DFT results

formula	symmetry	system	method	result
tetragonal B₄Gd	P4/mbm	Zr dopant on a Gd site (Zr_{Gd}), sublattice concentration 1/8	GGA-PBEsol	DOS within ~0.4 eV of E_F 0.167 states/eV per atom; spin polarization near the Fermi level -31.83 %; net spin magnetic moment per cell 48.25 μ_B; maximum local spin moment 6.882 μ_B
YZrSb	I4/mmm	neutral Zr vacancy, 30-atom cell	mBEEF	DOS within ~0.4 eV of E_F 0.919 states/eV per atom